amorphous Ga-Zn-O with Ga:Zn = 1:2, hydroxyl's H at an O vacancy holding two H (charge +2) by HSE06 on r2SCAN geometries (remark: such values missed their lab check, which had only other elements; a learned potential made the glass; some sites include a lasting rearrangement of the glass) -> unsigned quadrupolar coupling C_Q of the ²H nucleus, average of 7 sites 0.230 MHz, min. absolute ²H QCC (C_Q, 7 sites) 0.152 MHz, highest absolute value of C_Q(²H) across 7 sites 0.290 MHz, site-to-site variation in the absolute ²H quadrupole coupling constant C_Q (1σ, 7 sites) 0.059 MHz
hexagonal La₂O₃, complex formed by hydrogen in an interstitial position and hafnium replacing lanthanum, charge -1, spin 1/2, about Cs symmetry, nucleus: O with 4 La at 2.32 to 2.41 Å, 2.41 Å from the atom with the most spin, mean of 2 alike by r2SCAN on HSE06 geometries (remark: a lower, rearranged state exists; the cell is far too small for this state; in a test radical the isotropic part was over 25% off the all-electron value) -> isotropic hyperfine interaction with the oxygen-17 nucleus -4.72 MHz, axial component of the ¹⁷O hyperfine tensor, (A∥ − A_iso)/2 -4.25 MHz
amorphous indium gallium zinc oxide with an atomic ratio of In:Ga:Zn = 5:1:3, In atom (bonded to 5 O at 2.08 to 2.21 Å), defect-free, quenched sample 6 by HSE06 on r2SCAN geometries (remark: such values missed their lab check, which had only other elements; a learned potential made the glass) -> ¹¹⁵In C_Q 305 MHz
In_W substitutional defect in amorphous W₃₉Si₂₃N₃₈, mean over sites by PBEsol on r2SCAN geometries (remark: not checked against measurements; a learned potential made the glass; some hops differ from the host atom's; only 1 site gave a value; sites were chosen for an easy hop of the host's atom) -> relative activation energy for vacancy hopping vs W (barrier difference less binding) -0.56 eV
free-standing HfO₂ slab (parent phase: monoclinic P21/c, orientation: (111), cation layers: 6), bare, doped with 2 La for Hf and 1 O vacancy per 49 Å² cell, dopants in the outermost cation layer by r2SCAN on r2SCAN+rVV10 geometries (remark: the same calculation in r2SCAN+rVV10 missed its lab check) -> relative energy of La at this site vs. the film center (negative if more stable here) -1.721 eV per La
the aqueous cleavage of the Si-N bond of Si(NH2)2(OH)-NHSiH3 (a cluster model of silicon nitride) by water, 6 further explicit waters, in pure water, associative path by ωB97M-V/SMD//B3LYP-D4 (remark: this method missed its lab check; the change with temperature is unreliable; ωB97M-V's Si-N barriers are far below those from measured etch rates) -> Gibbs energy of activation at 80 °C taken as the largest increase from the reactants or any preceding minimum 62.3 kJ/mol, log10(k_Eyring/s⁻¹) per bond at 80 °C in pure water 3.6, Gibbs energy of activation at 160 °C taken as the largest increase from the reactants or any preceding minimum 79.7 kJ/mol, log10(k_Eyring/s⁻¹) per bond at 160 °C in pure water 3.3
gas-phase abstraction Ti(N(CH3)2)2Cl2 + H → Ti(CH3NCH2)(N(CH3)2)Cl2 + H2 by ωB97X-D3(BJ) -> S(TS) − S(separated reactants) at 298 K and 1 bar on the doublet spin surface -97.2 J/(mol K), zero-point energy correction to the activation enthalpy from separated reactants (doublet pathway) -6.3 kJ/mol
WSi₂N₄/WSi₂N₄ bilayer at 0° twist in AbBcBbA BcCaCcB registry, under a vertical pressure of 4 GPa, sites lettered from the bottom, anions in capitals by r2SCAN+rVV10 (remark: not checked against measurements) -> interlayer distance between facing atomic planes 2.742 angstrom, electrostatic potential offset between vacuum plateaus (top minus bottom) 242.8 mV, interlayer shear frequency ω_S in the rigid-layer model 22.1 cm^-1, rigid-layer LBM frequency 43.2 cm^-1, electrostatic potential offset Δφ of the upper layer relative to the lower (averaged over atomic positions) 236.5 mV, sheet density of electrons donated by the lower layer to the upper layer -5.47 ×10¹² cm⁻²
clean Ru(0001) surface, band of the skeletal bend at Ru bonded to C and 9 Ru (mixed with the skeletal bend at CH2 bonded to C and three Ru; antisymmetric Ru-C stretch of CH2 bonded to C and three Ru; one mode per cell) at the reacting site before the step ZnEt* → Zn* + Et* (earlier: ZnEt2 dissociates at its bond to Et), 1.0 nm² cell by GGA-PBEsol (remark: not checked against measurements) -> surface-normal component of the infrared intensity per cell 0.0 km/mol
α-quartz SiO2(0001) with 9.7 geminal silanols per nm², then modified (added HF: 0.7 per nm²), recoil ejection of SiF(OH) from the surface, kick along the outward normal to the group SiF(OH) as a whole, which has 2 Si-O bonds to the surface and whose Si lies 3.17 Å below the highest atom, 1.44 nm² cell at 0 K, one trajectory after a recoil of 18.82 eV, the departing fragment being the kicked atoms with any ligands that hung on them, less any that have broken away by r2SCAN molecular dynamics (remark: may be off, as the trajectory didn't conserve energy well) -> peak force opposing the fragment's departure 9.99 eV/Å, vertical rise of the escaping fragment at the force maximum 1.01 angstrom
gaseous PtCpMe3, name: (cyclopentadienyl)trimethylplatinum by ωB97M-V//ωB97X-D3(BJ) -> C 2p character of the vertically ionized orbital 69 %, Pt 5d character of the vertically ionized orbital 24 %, r_rms of the orbital vacated on vertical ionisation 2.1 angstrom
oxidation of the Ge-H bond in the SiGe cluster model Ge(GeH₃)(SiH₃)₂-H by aqueous peracetic acid, 3 further explicit waters, etchant at 1 mol/L, one-step oxidation by LC-ωPBE-D3(BJ)/SMD//B3LYP-D4 (remark: this method missed its lab check; the change with temperature is unreliable; B3LYP-D4 and ωB97M-V disagree, so the saddle may be misplaced; ωB97M-V's barriers for Ge and SiGe are far above those from measured etch rates) -> log10 of the reaction rate per bond in 1/s from the Eyring equation at 80 °C with 1 M etchant -8.8
monoclinic HfO2(010) between TiN(001) electrodes, added C atom (bonded to 5 Ti at 2.04 to 2.16 Å; in the electrode's outer plane) at C on N's site (in the electrode's outer plane) in a stack by r2SCAN ΔSCF (remark: atoms' shifts narrowly missed their lab check; one small model of the interface; the stack has a lower, rebuilt form; the oxide's binding energies are probably too high) -> C 1s BE (vs. E_F, calibrated to one measured line) 281.88 eV
H transfer to the surface (SiH₃CH₃* → SiH₂CH₃* + H*) on the Si-terminated NbSi₂(101̄2) slab with a preadsorbed F layer of 16.3 atoms nm⁻², 1.53 nm² cell by harmonic transition-state theory on rev-vdW-DF2 (remark: this method missed its lab check on clean surfaces' barriers; the surface itself rearranges; it may split as it lands; the layer has a lower arrangement that the search missed; the layer rearranges into a higher form than its reference, and a lower one may exist; may include a further rebuilding of the surface) -> lg(k_fwd/s⁻¹) at 200 °C -4.6, lg(k_fwd/s⁻¹) at 300 °C -1.8, lg(k_fwd/s⁻¹) at 400 °C 0.1
amorphous indium gallium zinc oxide with an atomic ratio of In:Ga:Zn = 2:3:1, Zn atom (neighbours O at 2.03, 2.08, 2.11, 2.12 and 2.14 Å; nearest metal Ga at 2.92 Å), defect-free, quenched sample 7 by LAK ΔSCF on r2SCAN geometries (remark: not checked against measurements; a learned potential made the glass) -> E_B(Zn 2p) − ⟨E_B(Zn 2p, defect-free film)⟩ 0.10 eV
β-Si3N4(0001) with 6.0 OH and 6.0 NH per nm², band of the bend of NH bonded to two Si (the higher in wavenumber of 2 such; 2 modes per cell) at the reacting site before the step O-H* + HfCl4 → O-HfCl3* + HCl, 1.5 nm² cell by GGA-PBEsol (remark: not checked against measurements) -> surface-normal component of the infrared intensity per cell 30 km/mol
ordered Hf₀.₅Zr₀.₅O₂ (space group Pc), complex formed by a vacant oxygen site and lanthanum replacing zirconium, polar orthorhombic phase, Hf and Zr in alternate (001) planes, charge -1, on the O site with 2 Zr at 2.04 to 2.16 Å and 1 Hf at 2.13 Å, atom: Hf with 6 O at 2.05 to 2.26 Å, 2.2 Å from the defect by PBEsol ΔSCF on r2SCAN geometries (remark: such values missed their lab check, which had only other elements; the frozen core may make Hf's shifts 10 to 20% too large) -> E_B(Hf 4f) − E_B(Hf 4f, perfect crystal) -0.88 eV
AlAs (space group F-43m), O on As's site at the Al core of the 90° Shockley partial, Burgers vector 1/6⟨112⟩, line along ⟨110⟩, glide plane (111), core structure: glide set, with the double-period reconstruction, one defect per 16.1 Å of line by HSE06 on r2SCAN geometries (remark: the same calculation in r2SCAN missed its lab check in Si; includes the potential of a charged line, which depends on the cell) -> defect–dislocation interaction energy, attraction counted as positive, Fermi energy 0.94 eV above the valence band edge 1.49 eV, defect–dislocation interaction energy, attraction counted as positive, Fermi energy 1.68 eV above the valence band edge 1.00 eV
the reaction cyclo[C(CH3)(SiH)CHCHCHCH]* → cyclo[C(CH3)(Si)CHCHCHCH]* + H* on Sc/Si-terminated ScSi(010) (axes c < a < b) by RPBE//rev-vdW-DF2 -> barrier height from the adsorbed reactant to the transition state 0.45 eV
bulk GeO2 (space group P42/mnm), etch reaction GeO2(s) + 4 Hacac(g) → Ge(acac)4(g) + 2 H2O(g) by ωB97M-V//r2SCAN+rVV10 (remark: only r2SCAN+rVV10 has a lab check's verdict) -> overall reaction energy per atom removed 1.12 eV
monoclinic HfO₂ (space group P2₁/c), complex formed by titanium replacing hafnium and indium replacing hafnium, charge -1, atom: Ti with 7 O at 1.83 to 2.40 Å, part of the defect by HSE06 ΔSCF on r2SCAN geometries (remark: such values missed their lab check, which had only other elements) -> ΔE_B(Ti 2p) relative to Ti_Hf (q = 0) -0.33 eV
bare tetragonal SrTiO3(001), TiO2-ended, ordered monolayer of the phosphonic acid C12H27O3P (R-PO(OH)2 → RPO3H* + H*, R = dodecyl, H* on a surface anion) by r2SCAN+rVV10 on rev-vdW-DF2 geometries (remark: this kind of calculation missed its lab check; at one density or more, a proton has passed between the heads, so the equation gives their average form) -> grafting density giving the lowest per-molecule energy (of 2.2, 3.3 and 4.95) 3.30 molecules/nm²
Ga₂O₃ (space group C2/m), brittle cleavage parallel to the (010) crystallographic plane, β-gallia-type structure, axes b < c < a, β = 104°, cut between atomic planes 1.52 Å apart, with Ga and O outermost on both sides by r²SCAN -> traction at a rigid opening displacement of 0.15 Å 24.6 GPa, traction at a rigid opening displacement of 0.3 Å 35.3 GPa, traction at a rigid opening displacement of 0.45 Å 39.5 GPa, traction at a rigid opening displacement of 0.6 Å 38.1 GPa, traction at a rigid opening displacement of 0.8 Å 32.8 GPa, traction at a rigid opening displacement of 1.05 Å 25.3 GPa
reaction Sc(Me-amd)3* → Sc(Me-amd)2* + Me-amd* on Al/Sc-terminated Al3Sc(111) precovered with 6.9 CH3 per nm², 2.03 nm² cell, Me-amd: N,N'-dimethylacetamidinate by RPBE//rev-vdW-DF2 (remark: the layer rearranges into a higher form than its reference, and a lower one may exist; no saddle, and the path may rise further) -> E_max of the proposed path vs. gas-phase reactant 4.25 eV
α-Al2O3 (space group R-3c), Mg on Al's site next to Y on Al's site, charge +1, spin 1, about C1 symmetry, nucleus: Al with 6 O at 1.80 to 2.13 Å, 2.13 Å from the atom with the most spin by DD-PBE0 on HSE06 geometries -> e²qQ/h of ²⁷Al 7.13 MHz, spin density integrated over the atom's Voronoi cell -0.014 electrons
gas-phase pre-insertion complex of SiH₂I₂ and GeH₂ leading to GeH₂ISiH₂I, singlet by PBE0-D3(BJ)//ωB97X-D3(BJ) (remark: not checked against measurements) -> H − H(separated reactants) at 298 K -58.2 kJ/mol
reaction TiCpCl2* → TiCpCl* + Cl* on Si/Ti-terminated Ti5Si3(0001) by rev-vdW-DF2 (remark: the program warned about an electronic state) -> Ti-Cl bond length in the transition state (breaking bond) 3.27 angstrom, magnitude of the imaginary vibrational wavenumber at the saddle point, slab kept rigid 96 cm^-1, q_ads(TS), net Bader charge -1.24 e, zero-point energy contribution to the forward activation barrier -0.06 eV
interstitial O near the interface of SiO2 on the polar faces of Al0.25Ga0.75N, 0.5 Å into the amorphous SiO2 from interface 2, the N face, (000-1), of Al0.25Ga0.75N against SiO2, bonded to 1 Ga + 1 Si at charge +2, bonded to 1 Ga + 1 Si at charge -2 by HSE (remark: one site in one model; a metastable level; includes a wider rearrangement of the stack; an unsure charge correction; its depth differs with its charge; this method missed its lab check; includes rebonding) -> vertical transition level relative to the valence band maximum of Al₀.₂₅Ga₀.₇₅N, q = -1 → -2 3.82 eV, reorganization energy in the final charge state, q = -1 → -2 2.80 eV, mass-weighted atomic displacement on charge capture or emission, ΔQ (-1/-2) 14.6 amu^½ Å
H_i near the a-HfO₂/1L-WSe₂ interface, 0.4 Å into the monolayer WSe2 from interface 2, bonded to 1 O at charge +1, bonded to 1 Hf at charge -1 by HSE06+D3(BJ) (remark: one site in one model; shallow levels aren't counted; its depth differs with its charge) -> q (stable for all E_F in the 1L-WSe₂ gap) 1 e
H₃PO₄-induced splitting of Si(OH)₂F-OSiH₃ (SiO₂ model cluster) at its Si–O bond under aqueous conditions, 6 further explicit waters, etchant at 1 mol/L, associative path by ωB97M-V/C-PCM//B3LYP-D4 (remark: this method missed its lab check) -> G_rel of the reactant complex (RC) at 25 °C, with the infinitely separated reactants set to zero 39.5 kJ/mol, ΔG_TS1 relative to the sum of the isolated reactants (Si–O bond making, T = 25 °C) 58.6 kJ/mol, Gibbs free energy of the first intermediate (adduct) relative to the separated reactants at 25 °C 41.5 kJ/mol, ΔG(separated reactants → TS2) at 25 °C (H transfer) 71.7 kJ/mol, relative Gibbs energy of the adduct INT2 (25 °C, separated reactants as zero) 54.3 kJ/mol, ΔG(TS3, Si–O cleavage) vs. separated reactants at 25 °C 70.7 kJ/mol
amorphous indium gallium zinc oxide with an atomic ratio of In:Ga:Zn = 1:2:1, O atom (bonded to 2 Ga and 2 Zn at 1.93 to 2.15 Å), defect-free, quenched sample 7 by HSE06 on r2SCAN geometries (remark: such values missed their lab check; a learned potential made the glass) -> C_Q(¹⁷O) -4.31 MHz
solid Os(C11H17)(C7H5F6) (C11H17 has SMILES CCc1c(C)c(C)[c-](C)c1C, C7H5F6 has SMILES C=C(C=C([CH2-])C(F)(F)F)C(F)(F)F), molecular crystal, space group P21, 2 formula units per primitive cell, hypothetical packing copied from the Ru analogue by rev-vdW-DF2 (remark: this method missed its lab check on differences between like compounds; this functional's sublimation energies depend on the pseudopotentials) -> sublimation energy excluding zero-point and thermal contributions 111.8 kJ/mol, Δ_subH at 298 K (approximated by static Δ_subE − 2RT) 106.9 kJ/mol, negative of the intermolecular contribution to the lattice energy (−U_inter) 119.8 kJ/mol, energy change on relaxing an isolated molecule from its crystal geometry -8.0 kJ/mol